First-principles data

magnesium cyanamide (space group P6_3/mmc, no. 194), -2.4% uniaxial strain parallel to [1-100]; HSE06 hybrid DFT; computed band gap: 4.87 eV